First-principles data

Cl-capped Ge(100)-(2×1) dimer surface, one Cl per dimer atom, after F substitution of 4.7 Cl per square nanometre, reaction Cl(surface) + HF(g) → F(surface) + HCl(g), in-plane supercell area: 1.28 nm2 / r²SCAN+rVV10 (remark: this method missed its lab check on metals) / avg. reaction energy, zero to current coverage: 0.34 eV / average reaction energy from 3.1 per nm² to this coverage: 0.34 eV
Br-covered Rh(100) at a coverage of 7.0 Br atoms/nm², starting from the clean surface, reaction HBr(g) → Br(surface) + 1/2 H2(g), in-plane supercell area: 1.15 nm2 / r²SCAN+rVV10 (remark: this method missed its lab check; its electronic state is in doubt; r2SCAN+rVV10's magnetism here may be an artefact) / avg. reaction energy, zero to current coverage: -1.89 eV